gas-phase dissociative electron attachment e⁻ + TiCpCl → TiCl⁻ + Cp
functional: ωB97M-V//ωB97X-D3(BJ)
remark: not checked against measurements
thermodynamic energy threshold E_thr at 0 K: 3.43 eV

the gas-phase dissociative ionization e⁻ + InH(NH3) → In(NH3)⁺ + H + 2 e⁻
functional: r²SCAN-D4//ωB97X-D3(BJ)
remark: not checked against measurements
thermodynamic energy threshold E_thr at 0 K: 7.54 eV

dissociative electron attachment to gas-phase HfF₂Cl₂ yielding F⁻ and HfFCl₂
functional: r²SCAN-D4//ωB97X-D3(BJ)
remark: not checked against measurements
thermodynamic energy threshold E_thr at 0 K: 3.59 eV

gas-phase electron-impact dissociative ionization e + AuCl(PH₃) → AuCl⁺ + PH₃ + 2e
functional: CCSD(T)//ωB97X-D3(BJ)
remark: not checked against measurements
thermodynamic energy threshold E_thr at 0 K: 12.79 eV

fragmentation of gaseous Ge(NH₂)₂ into Ge(NH₂) and NH₂⁻ upon electron capture
functional: r²SCAN-D4//ωB97X-D3(BJ)
remark: not checked against measurements
thermodynamic energy threshold E_thr at 0 K: 2.91 eV

IrH(PF₃)₂⁺ + PF₃⁻ channel in the electron-impact ion-pair dissociation of gas-phase IrH(PF₃)₃
functional: PBE0-D3(BJ)//ωB97X-D3(BJ)
remark: not checked against measurements
thermodynamic energy threshold E_thr at 0 K: 10.41 eV

the gas-phase dissociative ionization e⁻ + BMe2(OCH2CF3) → BMe(OCH2CF3)⁺ + CH3 + 2 e⁻
functional: r²SCAN-D4//ωB97X-D3(BJ)
remark: not checked against measurements
thermodynamic energy threshold E_thr at 0 K: 10.33 eV

gas-phase negative ion formation via e⁻ + TaCl₃(OH) → TaCl₂(OH)⁻ + Cl
functional: B2GP-PLYP-D3(BJ)//ωB97X-D3(BJ)
remark: not checked against measurements
thermodynamic energy threshold E_thr at 0 K: 3.34 eV

gas-phase ion-pair formation e⁻ + S(OH)(OEt) → S(OH)⁻ + OEt⁺ (rearranged) + e⁻
functional: PBE0-D3(BJ)//ωB97X-D3(BJ)
remark: not checked against measurements
thermodynamic energy threshold E_thr at 0 K: 7.52 eV

dissociative electron attachment to gas-phase CF₃OCH₃ yielding H⁻ and CF₃OCH₂, parent molecule: methyl trifluoromethyl ether
functional: ωB97M-V//ωB97X-D3(BJ)
remark: not checked against measurements
thermodynamic energy threshold E_thr at 0 K: 3.50 eV

ion-pair production in the gas phase (e + IrOI → IrI⁺ + O⁻ + e)
functional: ωB97M-V//ωB97X-D3(BJ)
remark: not checked against measurements; unsure, as CCSD(T) disagrees; a ground state's spin is unsure; spin-contaminated
thermodynamic energy threshold E_thr at 0 K: 11.78 eV

gas-phase reaction e + CrF₃ → CrF₂ + F⁺ + 2e
functional: r²SCAN-D4//ωB97X-D3(BJ)
remark: not checked against measurements
thermodynamic energy threshold E_thr at 0 K: 22.38 eV

gas-phase dissociative electron attachment e⁻ + Se(SiMe3)F → Se(SiMe3)⁻ + F
functional: r²SCAN-D4//ωB97X-D3(BJ)
remark: not checked against measurements
thermodynamic energy threshold E_thr at 0 K: 0.88 eV

gas-phase dissociative electron attachment e⁻ + MoCl(NMe2) → MoCl + NMe2⁻
functional: r²SCAN-D4//ωB97X-D3(BJ)
remark: not checked against measurements
thermodynamic energy threshold E_thr at 0 K: 2.50 eV

gas-phase ion-pair formation e⁻ + InMe3(OMe2) → InMe2(OMe2)⁺ + CH3⁻ + e⁻
functional: ωB97M-V//ωB97X-D3(BJ)
remark: not checked against measurements
thermodynamic energy threshold E_thr at 0 K: 7.81 eV

dissociative electron attachment to gas-phase SbH₂F yielding F⁻ and SbH₂
functional: CCSD(T)//ωB97X-D3(BJ)
remark: not checked against measurements
thermodynamic energy threshold E_thr at 0 K: 1.02 eV

dissociative electron attachment to gas-phase GeFI₂ yielding F⁻ and GeI₂
functional: ωB97M-V//ωB97X-D3(BJ)
remark: not checked against measurements
thermodynamic energy threshold E_thr at 0 K: 0.09 eV

the gas-phase dissociative ionization e⁻ + tBu-dad → (CH3)3CNCHCHNC(CH2)(CH3)2 + H⁺ + 2 e⁻, parent molecule: 1,4-di-tert-butyl-1,4-diazabutadiene
functional: PBE0-D3(BJ)//ωB97X-D3(BJ)
thermodynamic energy threshold E_thr at 0 K: 17.82 eV

the gas-phase dissociative ionization e⁻ + YH(OMe)2 → YH(OMe)⁺ + OCH3 + 2 e⁻
functional: ωB97M-V//ωB97X-D3(BJ)
remark: not checked against measurements
thermodynamic energy threshold E_thr at 0 K: 10.63 eV

the gas-phase dissociative ionization e⁻ + ZnHCl → ZnCl + H⁺ + 2 e⁻
functional: ωB97M-V//ωB97X-D3(BJ)
remark: not checked against measurements
thermodynamic energy threshold E_thr at 0 K: 16.88 eV

gas-phase dissociative electron attachment e⁻ + CH2=CMeCOOMe → CH3C(CH2)CO + OCH3⁻, parent molecule: methyl methacrylate
functional: PBE0-D3(BJ)//ωB97X-D3(BJ)
remark: not checked against measurements
thermodynamic energy threshold E_thr at 0 K: 2.67 eV

AlH⁻ + SiH₃O channel of dissociative attachment to AlH(OSiH₃) in the gas phase
functional: B2GP-PLYP-D3(BJ)//ωB97X-D3(BJ)
remark: not checked against measurements
thermodynamic energy threshold E_thr at 0 K: 4.31 eV

gas-phase dissociative electron attachment e⁻ + Si(OMe)3(OiPr) → Si(OMe)3 + OiPr⁻
functional: ωB97M-V//ωB97X-D3(BJ)
remark: not checked against measurements
thermodynamic energy threshold E_thr at 0 K: 3.74 eV

H-atom loss on electron ionization of gaseous SiHClBr (products: SiClBr⁺ + H + 2 e⁻)
functional: r²SCAN-D4//ωB97X-D3(BJ)
remark: not checked against measurements
thermodynamic energy threshold E_thr at 0 K: 11.37 eV